low-density a-InGaZnO4 model with ρ = 4.75 g·cm⁻³, H atom (neighbours Ga at 1.56 Å (which has 3 O); nearest O at 2.65 and 2.67 Å) at an O vacancy holding two H (charge 0; as two H on metals; the missing O was bonded to 1 Ga and 2 Zn; nearest metals Ga at 1.8 Å, Zn at 2.0 Å, Zn at 2.8 Å, In at 2.9 Å and Ga at 3.7 Å) by HSE06 on r²SCAN geometries (remark: such values missed their lab check, which had only other elements; a learned potential made the glass) → ²H C_Q 0.074 MHz, asymmetry ηQ of the quadrupole coupling tensor 0.02